Compound  Space group  Functional  Result  expt.
Nb2Ti7Si2C8  #164  r²SCAN  density 5.21 g/cm³; energy above competing phases 65 meV/atom; cohesive energy 6.92 eV/atom; states at Fermi level 0.22 per eV per atom  -
TaSi3  #21  r²SCAN  density 7.61 g/cm³; cohesive energy 5.54 eV/atom; states at Fermi level 0.345 per eV per atom  -
PrIF2  #166  r2SCAN+rVV10  density 5.91 g/cm³; energy above competing phases -15 meV/atom  -
Nb4O9  #83  r²SCAN  density 4.11 g/cm³; energy above competing phases 140 meV/atom; cohesive energy 6.65 eV/atom  -
Be6BN4  R3m  r²SCAN  density 2.70 g/cm³; energy above competing phases 151 meV/atom; cohesive energy 5.34 eV/atom  -
sodium orthotantalate  #12  r²SCAN  density 5.38 g/cm³; energy above competing phases -100 meV/atom; cohesive energy 5.34 eV/atom  -
HfZrN2  P63/mmc  r²SCAN  density 10.40 g/cm³; energy above competing phases -34 meV/atom; cohesive energy 7.38 eV/atom; states at Fermi level 0.06 per eV per atom  -
BaCaFeCu3As4  Cmmm  r²SCAN  density 6.16 g/cm³; energy above competing phases 19 meV/atom; cohesive energy 3.82 eV/atom; states at Fermi level 0.30 per eV per atom  -
Sc2Sr3Si3O12  #230  r²SCAN  density 4.23 g/cm³; energy above competing phases 4 meV/atom; cohesive energy 6.49 eV/atom  -
Ta2Sr2Rb3Cs2O8F3  #5  r²SCAN  density 4.32 g/cm³; energy above competing phases 33 meV/atom; cohesive energy 5.34 eV/atom  -
SnGdI8O23Cl  #1  r2SCAN+rVV10  density 5.18 g/cm³; energy above competing phases 30 meV/atom; cohesive energy 3.26 eV/atom  -
ordered In0.5Al0.5Se  #62  r2SCAN+rVV10  density 4.61 g/cm³; energy above competing phases 72 meV/atom; cohesive energy 3.71 eV/atom  -
Be15Ni8Ta6  #225  r²SCAN  density 9.35 g/cm³; energy above competing phases -70 meV/atom; cohesive energy 5.32 eV/atom; states at Fermi level 0.31 per eV per atom  -
Zr4Mg3N7  #160  r²SCAN  density 5.04 g/cm³; energy above competing phases 109 meV/atom; cohesive energy 5.95 eV/atom; states at Fermi level 0.09 per eV per atom  -
GaNi7O12  #146  r²SCAN  density 6.17 g/cm³; energy above competing phases 15 meV/atom; cohesive energy 4.66 eV/atom; states at Fermi level 0.28 per eV per atom  -
orthorhombic yttrium molybdate  #60  r²SCAN  density 3.08 g/cm³; energy above competing phases 8 meV/atom; cohesive energy 6.20 eV/atom  Y2Mo3O12 (tetragonal, P-421m): density = 4.79 g/cm³
Sc2GeSe  R-3m  r²SCAN  density 4.80 g/cm³; energy above competing phases 2 meV/atom; cohesive energy 5.04 eV/atom; states at Fermi level 0.15 per eV per atom  -
Rb2VSe3  Cmcm  r2SCAN+rVV10  density 4.14 g/cm³; energy above competing phases 25 meV/atom; cohesive energy 3.68 eV/atom  -
CrAlCaO4  #62  r²SCAN  density 4.43 g/cm³; energy above competing phases 21 meV/atom; cohesive energy 5.94 eV/atom  -
SnTc2Mo7  #129  r2SCAN+rVV10  density 10.10 g/cm³; energy above competing phases 37 meV/atom; cohesive energy 5.85 eV/atom; states at Fermi level 0.62 per eV per atom  -
Al4PdF15  #5  r²SCAN  density 3.77 g/cm³; energy above competing phases 39 meV/atom; cohesive energy 4.94 eV/atom  -
Bi3InO6  Ia-3  r²SCAN  density 8.55 g/cm³; energy above competing phases 108 meV/atom; cohesive energy 3.95 eV/atom  -
pyrochlore Tl2Ge2O7  -  r²SCAN  density 9.07 g/cm³; energy above competing phases -5 meV/atom; cohesive energy 4.24 eV/atom  -
Ga2TlLi3O6  #26  r2SCAN+rVV10  density 5.60 g/cm³; energy above competing phases 42 meV/atom; cohesive energy 4.43 eV/atom  -
In4Au4Ba  #137  r²SCAN  density 10.37 g/cm³; energy above competing phases 17 meV/atom; cohesive energy 3.31 eV/atom; states at Fermi level 0.43 per eV per atom  -
BaMgPd  P4/nmm  PBEsol  density 5.51 g/cm³; states at Fermi level 0.35 per eV per atom  -
gallium(III) sulfide  #166  rev-vdW-DF2  density 4.11 g/cm³; energy above competing phases 121 meV/atom  Ga2S3 (hexagonal): density = 3.7 g/cm³
PdSrO3  #61  r2SCAN+rVV10  density 6.02 g/cm³; energy above competing phases -16 meV/atom; cohesive energy 4.68 eV/atom  -
Pb3In2ThNaK  #25  r²SCAN  density 8.06 g/cm³; energy above competing phases 96 meV/atom; cohesive energy 2.91 eV/atom; states at Fermi level 0.54 per eV per atom  -
HfTe4  #11  r2SCAN+rVV10  density 7.15 g/cm³; cohesive energy 3.92 eV/atom  -
In8Au4Rh3Li  #221  r²SCAN  density 11.60 g/cm³; energy above competing phases 175 meV/atom; cohesive energy 3.42 eV/atom; states at Fermi level 0.38 per eV per atom  -
Ta3Ga2C2  R-3m  r²SCAN  density 11.99 g/cm³; energy above competing phases 65 meV/atom; cohesive energy 6.88 eV/atom; states at Fermi level 0.33 per eV per atom  -